Within r²SCAN, the tetragonal (P42/nmc) phase of Hf0.5Zr0.5O2 doped with Ga on 6.25% of cation sites, with 1.56% of the O sites vacant for charge compensation (in-plane lattice fixed to the polar phase's (001) plane at 0% biaxial strain, most stable orientation of this phase, one Hf15Zr15Ga2O63 special quasirandom structure) (remark: not checked against measurements; the tetragonal cell is distorted, and is tetragonal only on average) is found to have a mean high-frequency relative permittivity of 4.80.

Within HSE06 on r²SCAN geometries (VASP), Sn on Si's site at the single Shockley stacking fault (3,1) on (0001) in SiC (space group P63mc) (4H polytype, Zhdanov numbers counted towards the Si face, charge 0, relative to its hexagonal site in the bulk) (remark: not checked against measurements) is found to have a segregation energy E_seg (negative if favorable) in locally cubic stacking, 0.9 Å from the fault center on the anion-face side of 0.043 eV, a site energy at 1.6 Å from the fault center toward the cation face (hexagonal stacking) of 0.000 eV and a site energy at 4.1 Å from the fault center toward the cation face (hexagonal stacking) of -0.002 eV.

A surface Ge atom (bonded to 3 Ge, and to Cl of the adsorbate; 0.5 Å below the adsorbate-free surface's top heavy atom; one of 2 alike) beside reacted Cl2 (split into 2 × Cl (on Ge)) on unpassivated germanium (100) in the p(2×2) tilted-dimer structure (adsorbate coverage of 0.78 per nm²) was studied in r²SCAN on r²SCAN+rVV10 geometries (remark: other products may be lower), where its ground-state Bader charge of Ge equals 0.45 e, its final-state partial charge on Ge from Bader analysis, including the charge of the core hole equals 0.20 e and its initial-state ΔBE(Ge 3d5/2) range across like atoms (max − min) equals 0.19 eV.

Within transition-state theory on rev-vdW-DF2//r²SCAN+rVV10, the etch step *MoO2 + *F → MoO2F(g) (the Mo is an adatom, and takes F from the terrace) on Mo(110) bearing 3.6 terrace F per nm² (simulation cell with a 1.12 nm² cross-section parallel to the surface) (remark: not checked against measurements; a higher saddle may lie on the way; the products lie above the transition state) is found to have a log10(k [s⁻¹]) of the activated step at 25 °C of -4.3, a log10(k [s⁻¹]) of the activated step at 250 °C of 3.1 and a log10(k [s⁻¹]) of the activated step at 600 °C of 7.0.

the perovskite phase of SrTiO3 (pseudomorphic (111) layer, biaxial strain ε∥ = +2%, Cc) was studied in PBEsol (remark: not checked against measurements; functionals give different space groups), where its lowest optical phonon frequency at q = 0 (20-atom cell, no non-analytic correction) equals 36 cm-1 and its highest optic-mode wavenumber at the Brillouin-zone centre (cell of 20 atoms, LO–TO splitting omitted) equals 799 cm-1.

Within r²SCAN + transition-state theory with r²SCAN vibrations, Ru2Si (space group Pnma) (Ru excess of 0.2 at.%) (remark: this method missed its lab check on diffusion in compounds; a lower path may exist) is found to have an activation energy for net-transport (non-tracer) diffusion of whole formula units along the c axis at 300 °C of 4.57 eV, a log10[Df.u. (cm² s⁻¹)] for net mass transport, not tracer diffusion, at 100 °C, ∥ c of -58.9, a log10[Df.u. (cm² s⁻¹)] for net mass transport, not tracer diffusion, at 300 °C, ∥ c of -37.5, a log10[Df.u. (cm² s⁻¹)] for net mass transport, not tracer diffusion, at 400 °C, ∥ c of -31.5, a pre-exponential term of the formula-unit diffusion coefficient for net transport in the c direction (not a tracer diffusivity) of 500 cm²/s and a ΔV* of the net-transport diffusivity of whole formula units (not tracer), along c of 0.57 atomic volumes.

The Fe interstitial in Si2ON2 (space group Cmc2_1) was studied in DD-RSH-CAM (remark: a lower state may be missing; a charge may not be stable; this method missed its lab check), where its lowest charge state that is stable equals -3 e.

Within RPBE, the Al vacancy on Al-terminated D023 Al3Zr(101) (most stable bulk-truncated termination) (remark: not checked against measurements) is found to have a 300 °C effective formation energy referred to the bulk crystal at stoichiometry of 0.34 eV.